Calculated properties

With r²SCAN on r²SCAN+rVV10 geometries, we obtain for a slab model of the cubic ZrO$_2$ (111) surface (Fm-3m, free-standing, 5 cation layers) (2 H$_2$O adsorbed on each surface per 45 Å² cell) (remark: not checked against measurements; the film left that phase as it relaxed, and what it became depends on the search; sensitive to the arrangement of H) a magnitude of the difference between its faces' vacuum levels of 0.26 eV.